Computed values

- TiNiAs in No. 194, on the lattice of HfNiAs: DFT (PBEsol) (remark: without LO-TO splitting) highest phonon wavenumber at q = 0 (without LO–TO splitting) 335 cm⁻¹
- L12 Pt3In in Pm-3m: DFT (r2SCAN) lowest zone-center optical phonon frequency (negative if imaginary) 98.94 cm⁻¹